Simulation summary

Q: What does HISS give for O-site F adjacent to a Ga vacancy in monoclinic Ga2O3 (Ga site with 4 O neighbours at a mean 1.84 Å and O site with 3 Ga neighbours at a mean 1.91 Å, magnetic moment 2 μ_B at q = 0 and 1 μ_B at q = -1) (remark: the host also self-traps holes; from an extrapolated curve; such barriers missed their lab check, and real ones can be far lower)?
A: The ΔE_b for hole capture, q = -1 (classical, from potential energy curves along the configuration coordinate) is 0.04 eV.

Task: estimate the r2SCAN+rVV10//rev-vdW-DF2 result for CF3C(O)2CC(CF3)O adsorbed on Ir(100) (remark: the same calculation in rev-vdW-DF2 missed its lab check).
Answer: formation energy (gas-phase reference states: H2O, CH4, HF, H2) 9.42 eV

Task: estimate the HSE06 on r2SCAN geometries result for substitutional Na on the Zn site at the Te-core 30° Shockley partial in ZnTe [F-43m] (Burgers vector 1/6⟨112⟩ on the (111) glide plane, line ∥ ⟨110⟩, lowest core energy found, defect spacing 17.3 Å along the line) (remark: the same calculation in r2SCAN missed its lab check in Si; the core shifts or is rebuilt, so it depends on the defects' spacing; includes the potential of a charged line, which depends on the cell).
Answer: defect–dislocation interaction energy, attraction counted as positive, Fermi energy 0.5 eV above the valence band edge 1.59 eV and defect–dislocation interaction energy, attraction counted as positive, Fermi energy 2.08 eV above the valence band edge 0.23 eV

Q: What does transition-state theory on r2SCAN+rVV10 with PBEsol's prefactor give for a N monomer on Hf(0001) (remark: this method missed its lab check on barriers; the program warned about an electronic state; the slab's magnetism may be an artefact)?
A: The jump rate per path along the easiest diffusion direction at 25 °C is 8.6e-06 s⁻¹, the jump rate per path along the easiest diffusion direction at 100 °C is 0.041 s⁻¹, the jump rate per path along the easiest diffusion direction at 250 °C is 660 s⁻¹ and the jump rate per path along the easiest diffusion direction at 400 °C is 140000 s⁻¹.

Task: estimate the spin-polarized r2SCAN+rVV10 on geometries relaxed without spin result for a (001)-oriented ferroelectric PbTiO3 film (P4mm) sandwiched between short-circuited ruthenium-terminated RuAl(001) electrodes (thickness 16 cation planes, TiO2 at the lower interface and PbO at the upper, CsCl-type RuAl electrodes at the film's in-plane lattice constant, abrupt interfaces, one domain, P↓ pointing away from the top interface) (remark: the same calculation in HSE06 missed its lab check; the electrode is strained by up to 8.0%; carriers spilled into the film in r2SCAN+rVV10, so barriers and fields reflect a pinned band edge, not the interface).
Answer: electron barrier Φ_e at the interface with negative bound polarization charge 0.34 eV, n-type SBH (polarization into the interface) -0.23 eV, p-type SBH (polarization away from the interface) 1.67 eV and p-type Schottky barrier with polarisation pointing towards the interface 2.25 eV

Task: estimate the PBE0-D3(BJ) on r2SCAN+rVV10 geometries result for the reaction Si-O + HCl → Si-Cl + H-O of one molecule with one Si-O bond in densified SiO2 glass (one representative site, d(Si–O) = 1.62 Å, ∠Si–O–Si = 137°, attacked Si bound to 4 O, leaving O to 2 Si) (remark: the same calculation in r2SCAN+rVV10 missed its lab check on reaction energies; the glass is a bond-switching model).
Answer: E(product) − E(empty glass) − E(free molecule) 1.94 eV

Task: estimate the ωB97M-V/C-PCM//B3LYP-D4 result for the Si-Si oxidation step for Si in HF/H2O2/H2O solution (cluster model: SiH(SiH3)(OH)-SiH3) (3 extra waters included explicitly, relative to the preassociated etchant at 1 M, single-step oxidation path) (remark: this method missed its lab check; the change with temperature is unreliable).
Answer: per-bond log10 TST rate (rate in s⁻¹) for 1 M preassociated etchant at T = 80 °C -3.7

Task: estimate the ωB97M-V/SMD//B3LYP-D4 result for the aqueous cleavage of the Si-Si bond of SiH(OSiH3)(SiH3)-SiH3 (a cluster model of silicon's native oxide) by water (helped by NH3) (3 additional explicit water molecules, 1 M etchant, associative mechanism) (remark: this method missed its lab check).
Answer: effective activation Gibbs energy at 25 °C (maximum rise above the lowest preceding minimum, reactants included) 51.9 kJ/mol, base-10 logarithm of the per-bond Eyring rate in s⁻¹ at 25 °C and an etchant concentration of 1 mol L⁻¹ 3.7 and log_10 of the second-order transition-state theory rate constant per bond in M⁻¹ s⁻¹ (25 °C, dilute limit) 3.7